Calculated properties

When an antiparallel bilayer of PtS2 sliding from AbC AcB to AbC BaC stacking (under a vertical pressure of 2 GPa, sites lettered from the bottom, anions in capitals) is calculated with rev-vdW-DF2 (remark: not checked against measurements; this method probably binds layers somewhat too strongly), the sliding barrier is 42.78 meV per unit cell and the sliding barrier per area is 3.928 meV/Å². We ran optB86b-vdW on a parallel bilayer of GaS sliding from AbbA BccB to AbbA CaaC stacking (under a vertical pressure of 4 GPa, sites lettered from the bottom, anions in capitals) (remark: not checked against measurements; this method probably binds layers somewhat too strongly) and found that its sliding barrier is 43.36 meV per unit cell and its sliding barrier per area is 3.881 meV/Å².